Calculated properties

Crystal & Symmetry & System & Theory & Remark & Smallest-magnitude principal value of the ¹¹⁹Sn hyperfine tensor [MHz] & Principal ¹¹⁹Sn hyperfine coupling constant of intermediate magnitude [MHz] & tin-119 hyperfine tensor eigenvalue with the largest absolute value [MHz] \\
\hline
rutile SnO2 & P42/mnm & F on O's site next to In on Sn's site, charge +1, spin 1/2, about Cs symmetry, nucleus: Sn with 6 O at 2.04 to 2.09 Å, 4.79 Å from the atom with the most spin, mean of 2 alike & HSE06 & the isotropic part lacks core polarization & 14.9 & 17.6 & 17.6 \\